crystal & space group & system & functional & remark & result \\
\hline
am-InGaZnO4 & - & O atom (bonded to 1 In, 1 Ga and 1 Zn; 3.41 Å from the defect) at interstitial H (charge -1; as a hydroxyl; nearest metals Zn at 2.3 Å, Zn at 2.5 Å, Zn at 2.6 Å, In at 2.7 Å and Ga at 3.3 Å) & LAK on r2SCAN geometries & such values missed their lab check; a learned potential made the glass; it may ionize in a larger cell; metals trap two of the electrons, and in HSE06 such forms are almost never as stable as charge +1 & oxygen-17 quadrupolar coupling C_Q 4.27 MHz \\
wurtzite GaN & P63mc & Al on Ga's site next to interstitial N, charge -1, C1 symmetry, local vibrational mode: the 3rd highest of 8, mostly of atoms other than the defect's N and Al & r²SCAN & may lie within the host's longitudinal optical band & kinetic energy fraction of the mode localized on a N atom near the defect 0.39; mode kinetic energy fraction on N at 1.93 Å from the defect's Al 0.23; fractional contribution to the kinetic energy of the mode from one nitrogen atom located 1.49 Å from the defect nitrogen 0.15 \\
half-Heusler MgPtSb & F-43m & - & RPBE & not checked against measurements & resistivity–mean free path product, constant-λ approximation 12.3 ×10⁻¹⁶ Ω m² \\
CaMgPd & Pnma & relaxed using the r2SCAN functional, b the shortest axis and c the longest & HSE06 + Boltzmann transport with a constant mean free path & the same calculation in r2SCAN missed its lab check & apparent charge-carrier density from the modulus of the mean Hall constant at 295 K 6.93 ×10²² cm⁻³; Hall-effect mobility at 295 K per nm of carrier mean free path 0.573 cm²/(V s) \\